{"compound": "Ca₂CoC₂N₂", "space_group": "Ibam, orthorhombic", "method": "r²SCAN", "states at the Fermi level per eV per atom of its element (Ca 3d)": 0.19, "states at the Fermi level per eV per atom of its element (Co 3d)": 0.84, "states at the Fermi level per eV per atom of its element (C 2p)": 0.14, "states at the Fermi level per eV per atom of its element (N 2p)": 0.087}
{"compound": "RhMoTiZr", "space_group": "P4mm, tetragonal", "method": "r²SCAN", "states at the Fermi level per eV per atom of its element (Zr 4d)": 0.48, "states at the Fermi level per eV per atom of its element (Ti 3d)": 0.70, "states at the Fermi level per eV per atom of its element (Mo 4d)": 1.19, "states at the Fermi level per eV per atom of its element (Rh 4d)": 0.58}
{"compound": "RuCoCr", "space_group": "P2₁/m, monoclinic", "method": "r²SCAN", "states at the Fermi level per eV per atom of its element (Cr 3d)": 0.87, "states at the Fermi level per eV per atom of its element (Co 3d)": 0.76, "states at the Fermi level per eV per atom of its element (Ru 4d)": 0.50}
{"compound": "ZnNi₉V₂", "space_group": "P4/mmm, tetragonal", "method": "r²SCAN", "states at the Fermi level per eV per atom of its element (V 3d)": 0.57, "states at the Fermi level per eV per atom of its element (Ni 3d)": 0.12, "states at the Fermi level per eV per atom of its element (Zn 3d)": 0.001}
{"compound": "La2FeSi", "space_group": "R3m", "method": "r2SCAN+rVV10", "states at the Fermi level per eV per atom of its element (La 5d)": 0.71, "states at the Fermi level per eV per atom of its element (La 4f)": 0.071, "states at the Fermi level per eV per atom of its element (Fe 3d)": 0.76, "states at the Fermi level per eV per atom of its element (Si 3p)": 0.21}
{"compound": "PtNi₂Li₃O₆", "space_group": "C2/m, monoclinic", "method": "r2SCAN+U", "states at the Fermi level per eV per atom of its element (Ni 3d)": 0.43, "states at the Fermi level per eV per atom of its element (Pt 5d)": 1.14, "states at the Fermi level per eV per atom of its element (O 2p)": 0.60}
{"compound": "RbK6NaO", "space_group": "P1", "method": "r²SCAN", "states at the Fermi level per eV per atom of its element (O 2p)": 0.11}
{"compound": "ZnPd₂Y₃", "space_group": "P3̄m1, trigonal", "method": "r²SCAN", "states at the Fermi level per eV per atom of its element (Y 4d)": 0.70, "states at the Fermi level per eV per atom of its element (Pd 4d)": 0.21, "states at the Fermi level per eV per atom of its element (Zn 3d)": 0.010}
{"compound": "NbB", "space_group": "Pnma", "method": "r²SCAN", "states at the Fermi level per eV per atom of its element (Nb 4d)": 0.35, "states at the Fermi level per eV per atom of its element (B 2p)": 0.046}
{"compound": "In₂Zn₁₅Sc₂", "space_group": "R3̄m, rhombohedral", "method": "r²SCAN", "states at the Fermi level per eV per atom of its element (Sc 3d)": 0.78, "states at the Fermi level per eV per atom of its element (Zn 3d)": 0.006, "states at the Fermi level per eV per atom of its element (In 5s)": 0.035, "states at the Fermi level per eV per atom of its element (In 5p)": 0.17}
{"compound": "Al₄Ti₂Hf₃", "space_group": "C2/m, monoclinic", "method": "r²SCAN", "states at the Fermi level per eV per atom of its element (Hf 5d)": 0.59, "states at the Fermi level per eV per atom of its element (Ti 3d)": 1.28, "states at the Fermi level per eV per atom of its element (Al 3p)": 0.18}
{"compound": "Sr4AsP2", "space_group": "I-42d", "method": "r2SCAN+rVV10", "states at the Fermi level per eV per atom of its element (Sr 4d)": 0.31, "states at the Fermi level per eV per atom of its element (As 4s)": 0.008, "states at the Fermi level per eV per atom of its element (As 4p)": 1.81, "states at the Fermi level per eV per atom of its element (P 3p)": 1.55}
{"compound": "Ti4MnIn3", "space_group": "P4/mmm", "method": "r²SCAN", "states at the Fermi level per eV per atom of its element (Ti 3d)": 0.95, "states at the Fermi level per eV per atom of its element (Mn 3d)": 0.37, "states at the Fermi level per eV per atom of its element (In 5s)": 0.007, "states at the Fermi level per eV per atom of its element (In 5p)": 0.14}
{"compound": "Ag₃Y₂Ca", "space_group": "P4/mmm, tetragonal", "method": "r²SCAN", "states at the Fermi level per eV per atom of its element (Ca 3d)": 0.47, "states at the Fermi level per eV per atom of its element (Y 4d)": 0.93, "states at the Fermi level per eV per atom of its element (Ag 4d)": 0.055}
{"compound": "Mg2Pd3Cu2", "space_group": "C2/m", "method": "r²SCAN", "states at the Fermi level per eV per atom of its element (Pd 4d)": 0.23, "states at the Fermi level per eV per atom of its element (Cu 3d)": 0.11}
{"compound": "Sc13Zr3", "space_group": "Amm2", "method": "r²SCAN", "states at the Fermi level per eV per atom of its element (Sc 3d)": 0.68, "states at the Fermi level per eV per atom of its element (Zr 4d)": 0.85}